Simulation summary

Q: What does r2SCAN give for CdCu2O2 (I-42d, #122)?
A: The total magnetic moment per atom is 0.00 Bohr magnetons per atom.

Task: estimate the r2SCAN+U result for CoF9Ga2 (C2/m, #12).
Answer: theoretical density 3.79 g cm⁻³ and decomposition energy (negative if stable) 38 meV/atom

Q: What does PBEsol give for C2CaNNa (Cm, #8)?
A: The ΔEf is -0.31 eV atom⁻¹.

Task: estimate the r2SCAN+rVV10 result for K2NbS4V (Pmma, #51).
Answer: theoretical density 3.71 g cm⁻³, decomposition energy (negative if stable) 98 meV/atom and energy of cohesion 4.55 eV atom⁻¹